With PBE+D3(BJ), we obtain for a two-dimensional (2D) nanosheet of ScSbSeTe2 (space group R3m) (1 ML) a cleavage energy Ecl of 0.60 J/m^2.

Calculations on the (100) surface plane of Y2Sc3N5 (space group C2/m) (d_slab = 19.1 Å) with DFT-PBE yield an E_vac − E_CBM of 3.01 eV.

In the lab, WC (P-6m2) shows a bulk modulus of 421 GPa. Calculations on rocksalt WC with DFT-PBEsol yield a bulk modulus B0 of 392 GPa.

Experimentally, YRh (Pm-3m) has a = 3.409 Å. With DFT-PBEsol, we obtain for B2 YRh (space group Pm-3m) a lattice constant a of 3.382 Å, a mass density of 8.237 g/cm3, an avg. NN distance rNN of 2.929 Å and a minimum nearest-neighbour distance of 2.929 Å.